{"formula": "γ-CuTi", "sg": "P4/nmm, #129", "xc": "DFT-PBE", "density of states within about 0.2 eV of the Fermi level [states/eV per atom]": 0.594, "mean Fermi velocity [10⁵ m/s]": 3.778}
{"formula": "PdNiSi2", "sg": "Pmc21", "case": "on the lattice of CoNiSi2", "xc": "DFT-PBEsol", "density of states within about 0.2 eV of the Fermi level [states/eV per atom]": 0.256}
{"formula": "Al", "sg": "R-3c, #167", "xc": "SCAN", "density of states within about 0.2 eV of the Fermi level [states/eV per atom]": 0.398}
{"formula": "Cr2O2Se", "sg": "I4_1md, #109", "case": "pressurized to 4.5 GPa", "xc": "DFT (LDA)", "density of states within about 0.2 eV of the Fermi level [states/eV per atom]": 0.441, "spin polarisation near the Fermi level [%]": 55.72, "largest spin moment on one atom [μB]": 2.515}
{"formula": "Al2CuRu", "sg": "Cmme, #67", "case": "uniaxially strained by -1.2% along [100]", "xc": "vdW-DF-C09", "density of states within about 0.2 eV of the Fermi level [states/eV per atom]": 0.460, "energy relative to the unstrained cell [meV/atom]": 1.873, "uniaxial stress, positive in tension [GPa]": -4.158}
{"formula": "MoWTaN3", "sg": "R3, #146", "case": "+4.5% (0001) biaxial strain", "xc": "DFT (LDA)", "remark": "doubtful: the average over energy may be far from the value at the Fermi level itself, and can even change the other way", "density of states within about 0.2 eV of the Fermi level [states/eV per atom]": 0.533}
{"formula": "Pd4GeSi3", "sg": "Pm, #6", "xc": "DFT-PBE", "density of states within about 0.2 eV of the Fermi level [states/eV per atom]": 0.267}
{"formula": "WTaV2C4", "sg": "C2/m, #12", "xc": "DFT-PBE", "density of states within about 0.2 eV of the Fermi level [states/eV per atom]": 0.438}
{"formula": "AlIn3Sb2Bi2", "sg": "Fmm2, #42", "case": "uniaxially strained by -2% along [010]", "xc": "DFT-PBE", "density of states within about 0.2 eV of the Fermi level [states/eV per atom]": 0.292, "energy relative to the unstrained cell [meV/atom]": 0.988, "uniaxial stress, positive in tension [GPa]": -0.536}
{"formula": "PSbO4", "sg": "Cmmm, #65", "xc": "DFT-r2SCAN", "density of states within about 0.2 eV of the Fermi level [states/eV per atom]": 0.052}
{"formula": "Al2La2I", "sg": "P6_3/mmc, #194", "xc": "r²SCAN+rVV10", "density of states within about 0.2 eV of the Fermi level [states/eV per atom]": 0.376}
{"formula": "Mg2TiMnO6", "sg": "P4/mmm", "xc": "DFT-PBE", "remark": "not the ground state; doubtful", "density of states within about 0.2 eV of the Fermi level [states/eV per atom]": 0.061, "spin polarisation near the Fermi level [%]": 36.81}
{"formula": "Pb2Pt3TeS", "sg": "R3m, #160", "case": "-0.75% (0001) biaxial strain", "xc": "DFT-PBE", "density of states within about 0.2 eV of the Fermi level [states/eV per atom]": 0.284, "energy relative to the unstrained cell [meV/atom]": 0.377, "mean in-plane stress, positive in tension [GPa]": -0.276}
{"formula": "NbTaSe2Te2", "sg": "P-6m2, #187", "xc": "LDA (VWN)", "density of states within about 0.2 eV of the Fermi level [states/eV per atom]": 1.055}
{"formula": "Zr2TiSSe5", "sg": "Cm", "xc": "PBE+D3(BJ)", "density of states within about 0.2 eV of the Fermi level [states/eV per atom]": 0.144}
{"formula": "Nb2Se5", "sg": "P2/m, #10", "case": "pressurized to 2 GPa", "xc": "DFT (LDA)", "density of states within about 0.2 eV of the Fermi level [states/eV per atom]": 0.621}
{"formula": "CuIr", "sg": "C2/m, #12", "xc": "DFT-PBEsol", "density of states within about 0.2 eV of the Fermi level [states/eV per atom]": 1.276}
{"formula": "Hf4Si3Ge", "sg": "P2/m, #10", "case": "pressurized to 10 GPa", "xc": "LAK", "density of states within about 0.2 eV of the Fermi level [states/eV per atom]": 0.355}
{"formula": "AlCu6Ir", "sg": "R-3m, #166", "case": "biaxially strained by -3% in the (0001) plane, cell otherwise fixed", "xc": "DFT-r2SCAN", "density of states within about 0.2 eV of the Fermi level [states/eV per atom]": 0.467, "energy relative to the unstrained cell [meV/atom]": 32.78, "mean in-plane stress, positive in tension [GPa]": -14.92}
{"formula": "Al5NbTi2", "sg": "Pmm2, #25", "case": "-3% (100) biaxial strain", "xc": "DFT-PBEsol", "density of states within about 0.2 eV of the Fermi level [states/eV per atom]": 0.478}
{"formula": "FeLaS3", "sg": "Pm-3m, #221", "xc": "DFT-r2SCAN", "density of states within about 0.2 eV of the Fermi level [states/eV per atom]": 0.554, "spin polarisation near the Fermi level [%]": -61.25, "largest spin moment on one atom [μB]": 2.900}
{"formula": "AlGaNAs", "sg": "Pmm2, #25", "xc": "r²SCAN+rVV10", "density of states within about 0.2 eV of the Fermi level [states/eV per atom]": 0.133}
{"formula": "CuAuGe2", "sg": "P-3m1, #164", "xc": "vdW-DF-cx", "density of states within about 0.2 eV of the Fermi level [states/eV per atom]": 0.349, "mean Fermi velocity [10⁵ m/s]": 10.08}
{"formula": "NbRuSr2O6", "sg": "I4/m, #87", "xc": "TPSS", "density of states within about 0.2 eV of the Fermi level [states/eV per atom]": 0.319, "spin polarisation near the Fermi level [%]": -93.71, "largest spin moment on one atom [μB]": 0.771}
{"formula": "SnAg", "sg": "P-6m2, #187", "xc": "DFT-PBEsol", "density of states within about 0.2 eV of the Fermi level [states/eV per atom]": 0.343, "mean Fermi velocity [10⁵ m/s]": 12.24}
{"formula": "IrRu", "sg": "P-6m2, #187", "xc": "DFT-PBE", "density of states within about 0.2 eV of the Fermi level [states/eV per atom]": 0.914, "mean Fermi velocity [10⁵ m/s]": 5.306}
{"formula": "NiCoHf2Si2", "sg": "R3m, #160", "case": "uniaxially strained by +1% along [0001]", "xc": "DFT (LDA)", "density of states within about 0.2 eV of the Fermi level [states/eV per atom]": 1.385, "largest spin moment on one atom [μB]": 0.001}
{"formula": "VZrN2", "sg": "P4/mmm, #123", "xc": "DFT-PBEsol", "density of states within about 0.2 eV of the Fermi level [states/eV per atom]": 0.737, "mean Fermi velocity [10⁵ m/s]": 4.191, "spin polarisation near the Fermi level [%]": 34.25, "largest spin moment on one atom [μB]": 0.756}
{"formula": "Mn2GaAl2Ge", "sg": "P4mm", "case": "+0.8% biaxial strain in the (001) plane", "xc": "DFT-PBE", "density of states within about 0.2 eV of the Fermi level [states/eV per atom]": 0.313, "spin polarisation near the Fermi level [%]": -9.04, "largest spin moment on one atom [μB]": 1.995, "energy relative to the unstrained cell [meV/atom]": 1.313, "mean in-plane stress, positive in tension [GPa]": 1.795}
{"formula": "YGa6", "sg": "Pm-3m", "xc": "DFT-PBEsol", "density of states within about 0.2 eV of the Fermi level [states/eV per atom]": 0.623}
{"formula": "Al4CuRu", "sg": "Cmmm, #65", "case": "-1.5% (100) biaxial strain", "xc": "DFT-r2SCAN", "density of states within about 0.2 eV of the Fermi level [states/eV per atom]": 0.290, "energy relative to the unstrained cell [meV/atom]": 5.308, "mean in-plane stress, positive in tension [GPa]": -4.251}
{"formula": "Sc2TaVAl2As2", "sg": "Pm", "case": "at 1.5 GPa", "xc": "DFT-PBE", "density of states within about 0.2 eV of the Fermi level [states/eV per atom]": 0.352}